r2SCAN+rVV10 predicts that ZrO$_{2}$ in the antipolar Pbca structure with a cation-site Ce doping level of 6.25% (polar-phase (111) in-plane lattice, ε$_{∥}$ = -2%, this phase in its lowest-energy epitaxial orientation, single quasirandom Zr$_{30}$Ce$_{2}$O$_{64}$ supercell) has an effective coordination number (ECN) of Ce of 6.8, an average bond length of Ce of 2.249 angstrom, an effective coordination number (ECN) of Zr of 6.8, an average bond length of Zr of 2.138 angstrom, an effective coordination number (ECN) of O of 3.4 and an average bond length of O of 2.141 angstrom.
r2SCAN+rVV10 predicts that P42/nmc tetragonal Hf$_{0.5}$Zr$_{0.5}$O$_{2}$ containing 6.25% cerium on the metal sites (polar-phase (001) in-plane lattice, ε$_{∥}$ = -3%, this phase in its lowest-energy epitaxial orientation, single quasirandom Hf$_{15}$Zr$_{15}$Ce$_{2}$O$_{64}$ supercell) has an effective coordination number (ECN) of Ce of 7.5, an average bond length of Ce of 2.272 angstrom, an effective coordination number (ECN) of Hf of 6.4, an average bond length of Hf of 2.121 angstrom, an effective coordination number (ECN) of Zr of 6.7 and an average bond length of Zr of 2.142 angstrom.
r2SCAN+rVV10 gives P42/nmc tetragonal HfO$_{2}$ containing 6.25% cerium on the metal sites (polar-phase (001) in-plane lattice, ε$_{∥}$ = -1%, this phase in its lowest-energy epitaxial orientation, single quasirandom Hf$_{30}$Ce$_{2}$O$_{64}$ supercell) an effective coordination number (ECN) of Ce of 7.6, an average bond length of Ce of 2.284 angstrom, an effective coordination number (ECN) of Hf of 6.7, an average bond length of Hf of 2.136 angstrom, an effective coordination number (ECN) of O of 3.3 and an average bond length of O of 2.145 angstrom.
r2SCAN+rVV10 predicts that polar orthorhombic (Pca21) ZrO2 with Ce on 12.5% of the cation sites ((111) film at 0% biaxial strain, one quasi-random Zr28Ce4O64 cell) has an effective coordination number (ECN) of Ce of 6.8, an average bond length of Ce of 2.273 angstrom, an effective coordination number (ECN) of Zr of 6.7, an average bond length of Zr of 2.151 angstrom, an effective coordination number (ECN) of O of 3.4 and an average bond length of O of 2.161 angstrom.